DFT results

- MgRh2P (Pnma), (201) surface: r2SCAN work function 4.35 eV
- trigonal Fe5Ge (P-3m1), (01-11) surface plane: r2SCAN surface energy 2.17 J/m²
- monoclinic VTe2 (C2/m): r²SCAN+rVV10 volume 26.1 Å³ per atom
- ZrTa2Se6 (C2/m): r²SCAN+rVV10 energy of formation -1.11 eV per atom